compound; space group; method; result
BrCs6F3H2; C2/m; r²SCAN with spin–orbit coupling; "spin splitting of the valence band 0.00 meV; spin-splitting parameter α of the valence band 0.00 eV Å; conduction-electron spin splitting 0.00 meV; conduction-band spin-splitting coefficient α 0.00 eV Å"
TlCu3Se2; C2/m; r²SCAN with spin–orbit coupling; "spin splitting of the valence band 0.00 meV; spin-splitting parameter α of the valence band 0.00 eV Å; conduction-electron spin splitting 0.00 meV; conduction-band spin-splitting coefficient α 0.00 eV Å"
CeO12Tl2U3; R-3m; r²SCAN with spin–orbit coupling; "spin splitting of the valence band 0.00 meV; spin-splitting parameter α of the valence band 0.00 eV Å; conduction-electron spin splitting 0.00 meV; conduction-band spin-splitting coefficient α 0.00 eV Å"
GeO2; P6322; r²SCAN with spin–orbit coupling; "spin splitting of the valence band 12 meV; conduction-electron spin splitting 0.00 meV"